DFT results

compound  symmetry  functional  remark  enthalpy of formation [eV per atom]
GeHf5N8  Pm, #6  PBE  -  -1.25
Al2Zr5C3  R-3m, #166  PBE+rVV10L  doubtful: it includes the strain energy of another functional's geometry  -0.77
Ti2PbBaS6  P4/mmm, #123  PET-OMat-S (machine-learned potential)  -  -1.19
PbCdSi2O7  C2, #5  r2SCAN  doubtful: it includes the strain energy of another functional's geometry  -2.19